Calculated properties

1. zinc-blende CdTe (space group #216), P_Te-P_Te, charge +2, C1 symmetry, local vibrational mode: the highest of 7 found about its light atoms, shared by the defect's P and P: PBEsol at r2SCAN's lattice harmonic frequency calculated in the 64-atom host supercell with one k-point 419 cm⁻¹